DFT results

vdW-DF-cx gives the (0001) face of WNi3 (space group P63/mmc, No. 194) (t_film = 8.4 Å) (remark: doubtful: it includes the strain energy of another functional's geometry) a surface energy of 2.92 J/m². LDA+U gives the (110) face of K2PuCl6 (space group C2/m, No. 12) (t_film = 17.6 Å) (remark: doubtful: it includes the strain energy of another functional's geometry) a surface energy of 0.06 J/m². PBEsol predicts that the (110) face of MnFe3CoNi (space group P4mm, No. 99) (t_film = 3.5 Å) (remark: doubtful: the run may have ended in a false, metastable or unconverged electronic or spin state) has a surface energy of 2.95 J/m². PBEsol predicts that the (111) surface of L12 ZrPt3 (space group Pm-3m) (9.2 Å film) has a surface energy of 2.02 J/m². HSE06 predicts that the (100) face of LaIr2SnSb (space group P4/nmm, No. 129) (t_film = 8.8 Å) (remark: doubtful: it includes the strain energy of another functional's geometry) has a surface energy of 1.11 J/m². r2SCAN gives the (11-20) face of CoCuIn3 (space group P3m1, No. 156) (t_film = 8.8 Å) a surface energy of 0.99 J/m². HSE06 predicts that the (101) face of Ti4CoBi2 (space group I4/mcm, No. 140) (t_film = 8.7 Å) (remark: doubtful: it includes the strain energy of another functional's geometry) has a surface energy of 1.57 J/m². LDA gives the (11-20) surface of B5PAs3Sb (space group R3m) (5.1 Å film) (remark: doubtful: it includes the strain energy of another functional's geometry) a surface energy of 1.69 J/m².